{"formula": "ScPt intermetallic", "sg": "Pnma", "xc": "r²SCAN", "formation energy from the elements [eV per atom]": -1.31, "expt.": "ScPt (phase not stated): formation enthalpy = -209.6 kJ/mol (298 K, high temperature calorimetry)"}